{"compound": "MoAuB2", "space_group": "P3m1", "method": "DFT (r2SCAN)", "D_calc [g/cc]": 11.49, "E_hull (compound itself excluded from the hull) [meV per atom]": 216, "cohesive energy of the solid [eV atom⁻¹]": 5.48, "electronic DOS g(E_F) [per eV per atom]": 0.41}
{"compound": "BaZn6Pd7F42", "space_group": "R-3, No. 148", "method": "r²SCAN0", "formation energy per atom [eV atom⁻¹]": -2.03}
{"compound": "NaLiTe", "space_group": "Pnma, No. 62", "method": "optB86b-vdW", "calculated band gap [eV]": 2.40}
{"compound": "Al4Zr12N9", "space_group": "P-62m, No. 189", "method": "DFT (r2SCAN)", "modulus of rigidity [GPa]": 82, "tensile modulus [GPa]": 214}
{"compound": "LaInSbN", "space_group": "R3m, No. 160", "method": "DFT (r2SCAN)", "magnetization M [μB per atom]": 0.00}
{"compound": "Sr4MgZnPt6F36", "space_group": "P-1", "method": "r²SCAN0", "V/N [Å³ per atom]": 14.4}
{"compound": "YRhO3", "space_group": "Cmcm, No. 63", "method": "DFT (r2SCAN)", "D_calc [g/cc]": 7.14, "E_hull (compound itself excluded from the hull) [meV per atom]": 30, "cohesive energy of the solid [eV atom⁻¹]": 6.03}
{"compound": "Cs2Cu3Au3S4(02-21)", "space_group": "P-3m1, No. 164", "method": "r²SCAN+rVV10", "surface energy γ [J/m^2]": 0.63}
{"compound": "LaZnAsO", "space_group": "R-3m, No. 166", "method": "hybrid DFT (HSE06)", "magnetization M [μB per atom]": 0.00}
{"compound": "K2Dy2Cu4Sc2S9", "space_group": "C2/m", "method": "DFT (r2SCAN)", "high-frequency dielectric constant ε_∞ (r2SCAN)": 7.04}
{"compound": "Co3Pt4(0001)", "space_group": "R-3m, No. 166", "method": "DFT (r2SCAN)", "surface energy γ [J/m^2]": 1.02}
{"compound": "MgCuAs", "space_group": "P4/nmm, No. 129", "method": "DFT (r2SCAN)", "magnetization M [μB per atom]": 0.00}
{"compound": "zinc-blende boron arsenide", "system": "neutral vacancy on the B sublattice (V_{B})", "method": "DFT (r2SCAN)", "E_vac (least electronegative species) [eV]": 2.85, "vacancy-induced change in total magnetic moment [μ_B]": 1.19}
{"compound": "CaLaInSnO6", "space_group": "Pc, No. 7", "method": "hybrid DFT (HSE06)", "calculated lowest direct bandgap [eV]": 4.29}
{"compound": "AgCu3O4", "space_group": "P2/m", "method": "hybrid DFT (HSE06)", "remark": "the magnetic order is undecided", "maximum on-site magnetic moment [μ_B]": 0.70, "saturation magnetic polarisation J_s [T]": 0.00}
{"compound": "In2V3Cl8", "space_group": "P63/mmc, No. 194", "method": "r²SCAN+rVV10", "V/N [Å³ per atom]": 25.6}
{"compound": "Al2SnS4", "space_group": "I4, No. 79", "method": "DFT (r2SCAN)", "K_0 [GPa]": 27}
{"compound": "GdGa18B5N24", "space_group": "P1, No. 1", "method": "DFT (r2SCAN)", "calculated band gap [eV]": 2.53}
{"compound": "NbMo4As4", "space_group": "I4/m, No. 87", "method": "DFT (r2SCAN)", "V/N [Å³ per atom]": 17.3}
{"compound": "Sc2HfN3", "space_group": "P-3m1", "system": "(10-12) surface", "method": "RPBE", "E_ads(N) from RPBE [eV]": 0.94}
{"compound": "c-zirconium(IV) nitride(411)", "method": "DFT (r2SCAN)", "remark": "may be polar", "surface energy γ [J/m^2]": 2.24}
{"compound": "Ni8Pd(301)", "space_group": "I4/mmm, No. 139", "method": "DFT (r2SCAN)", "E_ads(O) from r2SCAN [eV]": 0.04}
{"compound": "YNiO3", "space_group": "P21/c", "system": "element: O", "method": "r²SCAN+U", "surface oxygen vacancy formation energy [eV]": 1.09}
{"compound": "Y2Si3O3N4 melilite", "method": "DFT (PBEsol)", "magnetization M [μB per atom]": 0.00}